Computed values

| formula | case | theory | remark | core-level W 4f7/2 binding energy (from the Fermi level, calibrated to one measured line) [eV] | core-level W 4f7/2 binding-energy shift (relative to the substrate's own line) [eV] | initial-state part of the W 4f7/2 shift (relative to the substrate's own line) [eV] | final-state (screening) part of the W 4f7/2 shift (relative to the substrate's own line) [eV] |
|---|---|---|---|---|---|---|---|
| pristine W(110) | surface W atom (bonded to 10 W, and to C and O of the adsorbate; 0.1 Å above the adsorbate-free surface's top heavy atom) beside the adsorbed product of the step Cu(acac)2 → Cu(acac)* + acac*, adsorbate coverage of 0.88 per nm² | r2SCAN ΔSCF on r2SCAN+rVV10 geometries | its lab check passed, but had no case like this; the product may have lower forms | 31.44 | 0.05 | 0.17 | -0.12 |